Calculated properties

MoH(CO)* → MoH* + CO* on Mo(110) by RPBE//rev-vdW-DF2 => Ea from the adsorbed reactant 0.51 eV
reaction AlH2(hfac)* → AlH(hfac)* + H* on Ru(0001), hfac: hexafluoroacetylacetonate by r2SCAN+rVV10//rev-vdW-DF2 (remark: the same calculation in rev-vdW-DF2 missed its lab check) => Ea from the adsorbed reactant 0.01 eV, TS energy vs. gas-phase reactant -4.54 eV